First-principles data

With r2SCAN meta-GGA, we obtain for MgGeTeO6 [P-31c, #163] (calculated at 300 K) a median speed (heat carriers along the worst direction) of 2.2 km/s and a median lifetime (heat carriers along the worst direction) of 14 ps.
Calculations on CsHoZnSe3 [Cmcm, #63] (calculated at 300 K) with r2SCAN+rVV10 yield a median speed (heat carriers along the best direction) of 1.3 km/s and a median lifetime (heat carriers along the best direction) of 11 ps.
With r2SCAN meta-GGA, we obtain for Ge(TeO3)2 [P21/c, #14] (calculated at 600 K) a median speed (heat carriers along the worst direction) of 1.3 km/s and a median lifetime (heat carriers along the worst direction) of 9.9 ps.
With r2SCAN+rVV10, we obtain for W3MoSe6S2 [P3m1, #156] (calculated at 600 K) a median speed (heat carriers along the best direction) of 2.3 km/s and a median lifetime (heat carriers along the best direction) of 27 ps.
Calculations on niobium oxytribromide (NbOBr3) [P-421m, #113] (calculated at 300 K) with r2SCAN+rVV10 yield a median speed (heat carriers along the best direction) of 4.4 km/s and a median lifetime (heat carriers along the best direction) of 1.5 ps.
With r2SCAN+rVV10, we obtain for aluminum thiophosphate (AlPS4) [I222, #23] (calculated at 300 K) a median speed (heat carriers along the worst direction) of 1.3 km/s and a median lifetime (heat carriers along the worst direction) of 4.9 ps.
Calculations on MnV2Se2S2 [C2/m, #12] (calculated at 300 K) with r2SCAN meta-GGA yield a median speed (heat carriers along the best direction) of 1.9 km/s and a median lifetime (heat carriers along the best direction) of 5.7 ps.
With r2SCAN+rVV10, we obtain for CoGeTe3 [R-3, #148] (calculated at 600 K) a median speed (heat carriers along the worst direction) of 1.3 km/s and a median lifetime (heat carriers along the worst direction) of 55 ps.